Simulation summary

compound & space group & system & method & remark & result \\
\hline
YNi4Cu8 & C2/m & neutral H interstitial, 26-atom cell & r2SCAN & - & largest shift of a host atom 0.089 Å \\
Bi9 Ca1 La2 & P4/mmm, #123 & neutral H(i) defect, 24 atoms/cell & r²SCAN+rVV10 & - & density of states within about 0.4 eV of the Fermi level 0.506 states/eV per atom \\
ordered ZnS0.25Se0.75 & P3m1, #156 & (11-20)-oriented surface, 5.9 Å thick & HISS & - & electron affinity 3.1 eV \\
Br6 Cs1 Ge1 Sb1 & P312, #149 & (11-20)-oriented surface, 10.8 Å thick & PBEsol & - & mean distance to the nearest neighbour 2.757 Å; distance between the film's outermost nuclei 9.879 Å; shortest distance between two atoms 2.470 Å \\
S4 Sc2 Sn1 & P4/mmm, #123 & N(S) defect (next to 4 Sc and 2 Sn), 12.5% N-doped & optB88-vdW & - & density of states within about 0.4 eV of the Fermi level 0.271 states/eV per atom \\
Co7 Pt3 & C2/m, #12 & - & MEAM (force field) & - & volume 13 Å³ per atom \\
4H-Ag & - & - & PBEsol & - & density of states within about 0.4 eV of the Fermi level 0.285 states/eV per atom \\
C1 Mo4 N7 Zr4 & Pm, #6 & - & HSEsol & - & density of states within about 0.4 eV of the Fermi level 0.301 states/eV per atom \\
B4 Zr3 & Immm, #71 & neutral v(Zr) defect (12-fold site), 35 atoms/cell & rev-vdW-DF2 & - & density of states within about 0.4 eV of the Fermi level 0.507 states/eV per atom \\
Li1 O1 & P42/mnm, #136 & neutral H(i) defect, 32 atoms/cell & TASK & doubtful & net spin moment of the cell 0.134 μB; largest spin moment on one atom 0.180 μB \\
Ca2Ir3NiGe4 & C222 & Sn substituting for Ge (site 1 of 3), 1 in 12 & AM05 & - & density of states within about 0.4 eV of the Fermi level 0.556 states/eV per atom \\
Al3 As5 B2 & I-4m2, #119 & Ga(B) defect, 1 in every 10 substituted & PBEsol & - & calculated widest gap near the Fermi level 0.547 eV; calculated gap between filled and empty levels 0.547 eV \\